Calculated properties

Compound & Theory & Remark & Base-10 logarithm of the high-pressure limiting rate constant (in s⁻¹) at 200 °C & Base-10 logarithm of the high-pressure limiting rate constant (in s⁻¹) at 300 °C & Base-10 logarithm of the high-pressure limiting rate constant (in s⁻¹) at 400 °C \\
\hline
gas-phase reaction BCl2(StBu) → BCl2(SH) + Me2C=CH2 & transition-state theory on ωB97M-V//PBE0-D3(BJ) & not checked against measurements & -9.4 & -5.2 & -2.3 \\
gas-phase reaction BEtCl2 → BHCl2 + C2H4 & transition-state theory on r2SCAN-D4//PBE0-D3(BJ) & not checked against measurements & -7.4 & -3.9 & -1.4 \\
gas-phase reaction WHCl4 → WCl3 + HCl & transition-state theory on ωB97M-V//PBE0-D3(BJ) & not checked against measurements; spin-contaminated; the products need a change of spin & -3.8 & -0.7 & 1.5 \\
gas-phase reaction InH2(NMe2) → InH3 + MeN=CH2 & transition-state theory on ωB97M(2)//PBE0-D3(BJ) & not checked against measurements & -2.9 & -0.1 & 2.0 \\
the gas-phase reaction Pb(OMe)2 → PbH(OMe) + HCHO & transition-state theory on CCSD(T)//ωB97M-V & not checked against measurements; the saddle lies below the separated products & -1.4 & 1.2 & 3.0 \\
gas-phase reaction GeH3(NiPr2) → GeH4 + iPrN=CMe2 & transition-state theory on PBE0-D3(BJ) & not checked against measurements & -19.1 & -13.4 & -9.4 \\
the gas-phase reaction InH2(NHMe) → InH + MeNH2 & transition-state theory on ωB97M(2)//PBE0-D3(BJ) & not checked against measurements & -9.6 & -5.6 & -2.8 \\
gas-phase reaction ReO3(OiPr) → ReO3H + Me2CO & transition-state theory on PBE0-D3(BJ) & not checked against measurements & -10.3 & -6.3 & -3.4 \\
the gas-phase reaction SiCl3(NiPr2) → SiHCl3 + iPrN=CMe2 & transition-state theory on PBE0-D3(BJ) & not checked against measurements & -16.2 & -11.0 & -7.4 \\
the gas-phase reaction GeH3(NHtBu) → GeH2 + tBuNH2 & transition-state theory on r2SCAN-D4//PBE0-D3(BJ) & not checked against measurements & -9.6 & -5.6 & -2.7 \\
the gas-phase reaction SnH3(NH2) → SnH2 + NH3 & transition-state theory on ωB97M(2)//PBE0-D3(BJ) & not checked against measurements & -10.2 & -6.1 & -3.2 \\
gas-phase reaction InMe2(vinyl) → InHMe2 + C2H2 & transition-state theory on PBE0-D3(BJ) & not checked against measurements & -11.3 & -7.0 & -3.9 \\
gas-phase reaction Mo(OiPr)5 → MoH(OiPr)4 + Me2CO & transition-state theory on PBE0-D3(BJ) & not checked against measurements; the saddle lies below the separated products & -4.9 & -1.7 & 0.5 \\
gas-phase reaction Te(NEt2)2 → Te(NHEt)(NEt2) + C2H4 & transition-state theory on PBE0-D3(BJ) & not checked against measurements & -14.6 & -9.7 & -6.3 \\
the gas-phase reaction GeH3(OEt) → GeH2 + EtOH & transition-state theory on ωB97M(2)//PBE0-D3(BJ) & not checked against measurements & -12.9 & -8.3 & -5.0 \\
the gas-phase reaction SbH2Br → SbH + HBr & transition-state theory on ωB97M-V//PBE0-D3(BJ) & not checked against measurements; spin-contaminated; the products need a change of spin & -9.1 & -5.1 & -2.3 \\